Calculated properties

monoclinic SrMg2I6 (No. 12) | SevenNet-l3i5+D3(BJ) (machine-learned potential) | lowest optical-branch frequency at the BZ center (negative for an imaginary mode): 26.50 1/cm